DFT results

At the DFT (r2SCAN) level, MgGa₂SnN₄ (magnesium gallium tin nitride) (#31) shows a density of 5.58 g/cm³ and a cohesive energy of 4.26 eV/atom.

At the r2SCAN+rVV10, against HSE06's band edges level, Be_{Al} in AlTeI (#62) shows a defect's acceptor level, above the valence-band top of 0.84 eV, a defect's deepest level, from the nearer band edge of 0.84 eV and a defect's classical barrier to capture of 1.67 eV.

According to r2SCAN+rVV10, In₂CrMo₅S₆ (indium chromium molybdenum sulfide) (#6) has a calculated least direct gap of 0.21 eV.

According to hybrid DFT (HSE06), GdHfTaO6 (P21/c) has a calculated least direct gap of 6.01 eV.

According to DFT (r2SCAN), InSbO4 (P21/c) has a shear modulus of 91 GPa and a Young's modulus of 235 GPa.

According to r2SCAN+rVV10, Ba₃BiI₃ (barium bismuth iodide) (#214) has a density of 4.79 g/cm³, an energy above competing phases of 20 meV/atom and a cohesive energy of 3.72 eV/atom.

At the DFT (r2SCAN) level, La₅O₂NS₄ (#12) shows a shear modulus of 40 GPa and a Young's modulus of 103 GPa.

According to rev-vdW-DF2, SrSmGaO₄ (strontium samarium gallium oxide) (#33) (remark: 4f moments left out) has a net moment of 0.00 μB per atom.